DFT results

NbSi2 (P6222), Al on Si's site, rich limits set by the pure elements or spontaneous vacancies, ignoring other compounds by PBEsol on r2SCAN geometries (remark: not checked against measurements) => solution energy (Nb-rich, Al from bulk Al) -0.57 eV, solution energy (Si-rich, Al from bulk Al) 0.42 eV